## YVF6 in Fm-3m, #225
r²SCAN+U results
effective density of valence states at 300 K: 1.5e+21 per cm³
distance to the next valence band of its spin: 0.00 eV

## C4H6Cl2CuN2O2 in Pc, #7
r²SCAN+rVV10 results
effective density of valence states at 300 K: 7.2e+20 per cm³
distance to the next valence band of its spin: 0.00 eV
distance to the valence top of the other spin: 0.29 eV

## CH6O8P2Pu in P21/c, #14
r²SCAN+rVV10 results
effective density of valence states at 300 K: 7.3e+20 per cm³
distance to the next valence band of its spin: 0.00 eV
distance to the valence top of the other spin: 0.62 eV

## Mn3O4 in C2/m, #12
r²SCAN+U results
effective density of valence states at 300 K: 8.2e+19 per cm³
distance to the next valence band of its spin: 0.00 eV
distance to the valence top of the other spin: 0.13 eV